Compound	Case	Theory	Remark	²H quadrupole coupling constant C_Q [MHz]	Quadrupole asymmetry parameter η
amorphous InGaZnO4 of low density (5.24 g/cm³)	H atom (neighbours Zn at 1.69 Å (which has 3 O), Zn at 1.81 Å (4 O); nearest O at 2.65 and 2.85 Å) at interstitial H (charge -1; as H on metal; nearest metals Zn at 1.7 Å, Zn at 1.8 Å, In at 3.1 Å, In at 3.4 Å and Zn at 3.7 Å)	HSE06 on r2SCAN geometries	such values missed their lab check, which had only other elements; a learned potential made the glass; the structure isn't a minimum in HSE06; usually not the lowest form at this charge; includes a lasting rearrangement of the glass	0.067	0.10